Computed values

Q: What does DFT-LDA give for perovskite SrTiO3 with 1 La_Sr and 1 Li_Sr substitutions in 4 formula units (minimum-energy arrangement among those tried, cell and ions relaxed to zero stress, Cm, pseudocubic directions a ≤ b ≤ c, single-domain state, fixed cell, 0 K) (remark: the same calculation in r2SCAN+rVV10 missed its lab check; the cell is polar, so this may be a frozen ferroelectric's response; omits the quantum motion that keeps real SrTiO3 non-polar)?
A: The ΔD/(ε_0 ΔE) along a between E = ±1 MV/cm is 73.7, the P_ind along a at 1 MV/cm is 6.44 μC/cm² and the W_st (1 MV/cm, E ∥ a) is 3.17 J/cm³.

Task: estimate the r2SCAN+rVV10 with PBEsol's Born charges and ε∞ result for Ruddlesden-Popper Sr4Ti3O10 with 1 Ti replaced by Sn per 2 formula units (stress-free, space group C2/m, the ideal Ruddlesden-Popper cell's axes a ≤ b, single domain at 0 K and fixed strain) (remark: this method missed its lab check).
Answer: ΔD/(ε_0 ΔE) along a between E = ±1 MV/cm 94.7, P_ind along a at 1 MV/cm 8.30 μC/cm² and W_st (1 MV/cm, E ∥ a) 3.72 J/cm³